First-principles data

1. reaction Ru(C6H6)(tmm)* → Ru(C6H6)* + tmm* on Ru(0001) precovered with 7.5 CO per nm², 1.59 nm² cell, tmm: trimethylenemethane: rev-vdW-DF2 (remark: this method missed its lab check on clean surfaces' barriers; the path may rise further; only an estimate, as no saddle converged) activation energy (E_a) relative to the adsorbed reactant state 4.16 eV, transition-state energy relative to the gas-phase reactant 2.24 eV